MS-PBEl predicts that PtCoRh2La6 in R3 has a density of states within about 0.4 eV of the Fermi level of 0.722 states/eV per atom.

r2SCAN+D3(BJ) gives 1T-titanium ditelluride in P-3m1 a density of states within about 0.4 eV of the Fermi level of 0.453 states/eV per atom.

HSE06+D3(BJ) predicts that a Br-for-Te substitution (BrTe) (site 3 of 3) in ordered Hf0.75Zr0.25S1.25Te0.75 in P3m1 (1 in 12) has a density of states within about 0.4 eV of the Fermi level of 0.209 states/eV per atom.

PBEsol gives a neutral Pd interstitial in Co3Pd2CuSe8 in R3m (28-atom cell) a density of states within about 0.4 eV of the Fermi level of 0.474 states/eV per atom.